PET-OMAD-S (machine-learned potential) predicts that Cu6SnSi (space group Pmm2) (+2.4% uniaxial strain along [010]) has an energy relative to the unstrained cell of 1.280 meV/atom and a uniaxial stress, positive in tension of 1.289 GPa.